Computed values

r2SCAN+rVV10 predicts that the (001) surface of Cs4Li2MgHfAs4 (I-42m) has an ionisation potential from a semi-local functional of 1.48 eV and an electron affinity at the semilocal level of 0.16 eV.
r2SCAN+rVV10 predicts that the (001) surface of BaSrCuGaO3Se (P4/nmm) has an ionisation potential from a semi-local functional of 1.77 eV and an electron affinity at the semilocal level of 0.89 eV.
r2SCAN+rVV10 predicts that K6MgTa2(PO4)6(0001) surface (P-3, #147) has an ionisation potential from a semi-local functional of 5.51 eV and an electron affinity at the semilocal level of 1.41 eV.
r2SCAN+rVV10 gives InNbMoO7(100) surface (P2_1/m, #11) (remark: about 2.1 eV less on a face of like energy) an ionisation potential from a semi-local functional of 9.17 eV and an electron affinity at the semilocal level of 6.45 eV.